First-principles data

We ran HSE06 hybrid DFT on oxygen vacancy with incorporated fluorine near the interface between amorphous HfO₂ and the amorphous In₃GaZn₂O₈ beneath it (depth in a-In₃GaZn₂O₈ = 2.9 Å, relative to interface 1) (remark: one site in one model; includes a wider rearrangement of the stack; a lower structure may be missing; not checked against measurements) and found that its Eb(F) referenced to F interstitial 5.4 Å inside a-In₃GaZn₂O₈, bound > 0, EF = EV of a-In₃GaZn₂O₈ is 1.92 eV and its Eb (positive if bound) vs. interstitial F 5.4 Å into amorphous In₃GaZn₂O₈, EF at mid-gap of amorphous In₃GaZn₂O₈ is 1.92 eV.